First-principles data

Formula	Case	Functional	Remark	Length of the shortest titanium–chlorine bond [Å]	Largest bonded Ti–Cl distance [Å]	Distance from Ti to the nearest surface O atom [Å]	Longest adsorbate–surface Ti–O bond [Å]	Vertical distance above the highest heavy atom of the adsorbate-free surface [Å]
bare (010) face of beta-Ga2O3	Ti atom (in Cl3Ti; bonded to 3 Cl, and to 2 O of the surface) of the adsorbed product of the step TiCl4 → TiCl3* + Cl*, at a coverage of 0.73/nm²	r2SCAN+rVV10	the surface is metastable, as it has a lower form; the product may have lower forms	2.18	2.58	1.72	1.88	1.5
clean m-HfO2(-111)	Ti atom (in Cl3Ti; bonded to 3 Cl, and to 2 O of the surface) of the adsorbed product of the step TiCl3* → TiCl2* + Cl* (earlier: TiCl4 dissociates at its bond to Cl), at a coverage of 0.76/nm²	r2SCAN+rVV10	the product may have lower forms	2.21	2.98	1.78	1.80	1.2